* KGeON [Pca2_1]: r2SCAN meta-GGA root-mean-square displacement of K along one axis at 298 K 0.115 angstrom, root-mean-square displacement of Ge along one axis at 298 K 0.066 angstrom, root-mean-square displacement of O along one axis at 298 K 0.101 angstrom, root-mean-square displacement of N along one axis at 298 K 0.083 angstrom